DFT results

monoclinic HfO2, gold interstitial, total magnetization (μB): 1 for q = 0, 0 for q = -1
functional: DD-r2SCAN
remark: one charge is never the lowest (negative U); such values missed their lab check
vertical transition energy for radiative electron capture, initial charge state 0: 1.31 eV
vertical defect-to-conduction-band transition energy, initial charge -1: 4.21 eV

diamond cubic Si (Fd-3m, #227), substitutional gold dopant neighboring the hydrogen interstitial, total magnetization (μB): 1 for q = +1, 2 for q = 0
functional: DFT (r2SCAN)
remark: the spin is unsure; such energies were too low in their lab check
vertical transition energy for radiative electron capture, initial charge state +1: 0.63 eV
vertical defect-to-conduction-band transition energy, initial charge 0: 0.73 eV
vertical photoionisation energy for hole release from charge state +1: 0.15 eV

m-ZrO2, molybdenum at the zirconium position, total magnetization (μB): 1 for q = +1, 2 for q = 0
functional: DD-r2SCAN
remark: the host also self-traps holes; such values missed their lab check
classical (Franck-Condon) emission energy for radiative hole capture at charge 0: 1.89 eV
vertical photoionisation energy for hole release from charge state +1: 3.99 eV

α-quartz SiO2 (P3221), interstitial Ir, net spin 0 μB at charge +3 and 1 μB at charge +2, in a metastable form at charge +2
functional: DD-r2SCAN
remark: a lower electronic state was found; an unsure charge correction; such values missed their lab check
vertical transition energy for radiative electron capture, initial charge state +3: 7.08 eV
vertical photoionisation energy for hole release from charge state +3: 3.50 eV

α-Al2O3, aluminum vacancy, total magnetization (μB): 1 for q = -2, 0 for q = -3
functional: HISS
remark: such values missed their lab check
vertical transition energy for radiative electron capture, initial charge state -2: 5.31 eV
vertical defect-to-conduction-band transition energy, initial charge -3: 8.58 eV
classical (Franck-Condon) emission energy for radiative hole capture at charge -3: 0.86 eV
vertical photoionisation energy for hole release from charge state -2: 4.14 eV

β-Si3N4, rhodium interstitial, total magnetization (μB): 1 for q = +2, 2 for q = +1
functional: HISS
remark: a lower electronic state was found; such values missed their lab check
vertical transition energy for radiative electron capture, initial charge state +2: 4.71 eV
vertical photoionisation energy for hole release from charge state +2: 1.91 eV

β-Ga2O3, nitrogen at the oxygen position, O site in a shell of 4 Ga, mean radius 2.01 Å, charge states 0 and -1 with net moments of 1 μB and 0 μB respectively, the 0 state being metastable
functional: DFT (r2SCAN)
remark: such energies were too low in their lab check
vertical transition energy for radiative electron capture, initial charge state 0: 0.73 eV

diamond-cubic Ge (Fd-3m), Ti on Ge's site, net spin 1 μB at charge -1 and 2 μB at charge -2, in a metastable form at charge -1
functional: hybrid DFT (HSE06)
remark: it has rearranged away from the named sites; a lower state was found; one charge would lose its carrier to a band; this level is far from its measurements; such energies were too low in their lab check
classical (Franck-Condon) emission energy for radiative hole capture at charge -2: 0.78 eV